First-principles data

r²SCAN+rVV10 predicts that the reaction Sn-O + H2 → Sn-H + H-O of one molecule with one Sn-O bond in amorphous ZnSnO3 (at one 2.09 Å bond picked as typical, with the attacked Sn bonded to 6 O, and the leaving O to 2 Sn and 1 Zn at angles of 98° and 108° to the bond, before the molecule comes) (remark: a learned potential made the glass) has a Bader charge of the attacked Sn of 2.55 e and a Bader charge of the leaving O of -1.29 e.